Simulation summary

Within rev-vdW-DF2, InGa₃SeS₃ in P3m1, No. 156 is found to have a heat of formation of -0.60 eV atom⁻¹.

NbNi5Ga4 in P-3m1 was studied in r2SCAN, where its heat of formation equals -0.37 eV atom⁻¹.

GdMgOsH6 in F-43m was studied in r2SCAN, where its heat of formation equals -0.42 eV atom⁻¹.

Within rev-vdW-DF2, monoclinic InSe is found to have a heat of formation of -0.48 eV atom⁻¹. As measured, InSe (phase not stated) has a formation enthalpy of -28.2 kcal/mol (298 K, combustion calorimetry).

Within r²SCAN+rVV10, Rb₂NaAlCl₆ in Fm3̄m, No. 225 is found to have a heat of formation of -2.15 eV atom⁻¹.

Within r2SCAN, Nb₂SbH₂Te₃ in Pm, No. 6 is found to have a heat of formation of -0.38 eV atom⁻¹.

Ba2AgO2Cl2 in I4/mmm was studied in r2SCAN, where its heat of formation equals -2.24 eV atom⁻¹.

Within r2SCAN, Tl₅SbO₅ in Cmc2₁, No. 36 is found to have a heat of formation of -1.04 eV atom⁻¹.

Within r2SCAN, LuInGa₂O₆ in Ibca, No. 73 is found to have a heat of formation of -2.46 eV atom⁻¹.

Within HSE06, β-Ag2Te in P21/c is found to have a heat of formation of -0.16 eV atom⁻¹. When it is measured, the formation enthalpy is -37.2 kJ/mol (298 K).

Within r2SCAN, 6R-CaGe₂ is found to have a heat of formation of -0.56 eV atom⁻¹.

GaRhO3 in R3m was studied in r2SCAN, where its heat of formation equals -1.49 eV atom⁻¹.

Within r²SCAN+rVV10, BaPb₂Sb₂ in R3m, No. 160 is found to have a heat of formation of -0.55 eV atom⁻¹.

Mn₃Cl₈ in P2, No. 3 was studied in r²SCAN+rVV10, where its heat of formation equals -1.45 eV atom⁻¹.

K₄PN₃ in R3, No. 146 was studied in r²SCAN+rVV10, where its heat of formation equals -0.42 eV atom⁻¹.

Sr2PbMoO6 in Cmc21 was studied in r2SCAN, where its heat of formation equals -2.44 eV atom⁻¹.